Calculated properties

HSE06 gives a neutral native carbon interstitial (C$_\text{i}$) in C$_{3}$Si$_{5}$ [P3m1] (calculated in a cell of 32 atoms) a density of states within about 0.4 eV of the Fermi level of 0.108 states/eV per atom.
HSE06 predicts that Ag$_{7}$Al$_{2}$AuSb [Cm] has a density of states within about 0.4 eV of the Fermi level of 0.248 states/eV per atom.
HSE06 predicts that potassium on the barium site (K$_\text{Ba}$) in Ba$_{3}$Nb$_{4}$O$_{12}$ [Im$\bar{3}$m] (substituted fraction x = 1/6) has a density of states within about 0.4 eV of the Fermi level of 0.141 states/eV per atom.
MS0 gives a neutral arsenic antisite on the cobalt site (As$_\text{Co}$) (12-fold site) in AsCo$_{5}$Cr [P4/mmm] (calculated in a cell of 28 atoms) (remark: doubtful: the cells may be in different spin or electronic states, so their differences needn't come from the stated change) a density of states within about 0.4 eV of the Fermi level of 0.704 states/eV per atom, a spin polarisation near the Fermi level of 27.49 %, a net spin moment of the cell of 10.47 μB and a largest spin moment on one atom of 1.553 μB.
SCAN+rVV10 gives a neutral hydrogen interstitial defect (H$_\text{i}$) in AuCa$_{3}$Ge$_{2}$In$_{3}$ [P31m] (calculated in a cell of 27 atoms) a density of states within about 0.4 eV of the Fermi level of 0.215 states/eV per atom.
optB88-vdW+U predicts that Ba2CuO3 [Immm] has a density of states within about 0.4 eV of the Fermi level of 0.130 states/eV per atom.
PBEsol predicts that barium on the lanthanum site (Ba$_\text{La}$) in Ge$_{2}$Ir$_{2}$LaMg [P$\bar{3}$m1] (substituted fraction x = 1/6) has a density of states within about 0.4 eV of the Fermi level of 0.494 states/eV per atom.
mBEEF predicts that gold on the silver site (Au$_\text{Ag}$) (site 3 of 7) in Ag$_{7}$Al$_{3}$ [Pm] (substituted fraction x = 1/28) (remark: doubtful) has a density of states within about 0.4 eV of the Fermi level of 0.241 states/eV per atom.
BEEF-vdW gives zirconium on the hafnium site (Zr$_\text{Hf}$) in HfNTa$_{2}$ [P4/nmm] (substituted fraction x = 1/8) a density of states within about 0.4 eV of the Fermi level of 0.682 states/eV per atom.
PBEsol predicts that BaMg6Al2 [P4/mmm] has a density of states within about 0.4 eV of the Fermi level of 0.447 states/eV per atom.
PBEsol gives cesium on the barium site (Cs$_\text{Ba}$) in Ba$_{2}$CuPd$_{4}$Sn$_{3}$ [P$\bar{4}$m2] (substituted fraction x = 1/8) a density of states within about 0.4 eV of the Fermi level of 0.569 states/eV per atom.
HSE06 predicts that Ca$_{5}$S$_{8}$Y$_{3}$ [R$\bar{3}$m] has a density of states within about 0.4 eV of the Fermi level of 0.231 states/eV per atom.
HSE06 gives NiV$_{5}$ [Cmmm] a density of states within about 0.4 eV of the Fermi level of 0.780 states/eV per atom.
HSEsol gives lead on the aluminum site (Pb$_\text{Al}$) in AlCu$_{3}$Y$_{2}$Zn$_{4}$ [P$\bar{4}$m2] (substituted fraction x = 1/4) a density of states within about 0.4 eV of the Fermi level of 0.437 states/eV per atom.
r2SCAN gives Co$_{4}$CuNi$_{6}$Ru [I4/mmm] a density of states within about 0.4 eV of the Fermi level of 0.824 states/eV per atom, a spin polarisation near the Fermi level of -64.00 % and a largest spin moment on one atom of 1.935 μB.
r2SCAN predicts that La$_{2}$P$_{2}$Pd$_{5}$ [P4/mmm] has a density of states within about 0.4 eV of the Fermi level of 0.283 states/eV per atom.